bare Mo(110) versus aminated monoclinic HfO2(001), with 3.8 bridging NH2 and 3.8 bridging OH per nm², initial uptake of MoF6 with no inhibitor, 10 Pa precursor partial pressure
functional: transition-state theory on optB88-vdW//r2SCAN+rVV10 (no better than guessing on published processes)
remark: r2SCAN+rVV10 missed its lab check on sticking probabilities; first steps on ideal surfaces, not a film's selectivity; the slab has a lower form; this approach missed its lab check on selectivity; uptake on Mo(110) may be too high
log10 of the uptake rate on Mo(110) over that on nitrided HfO2 (250 °C): 0.2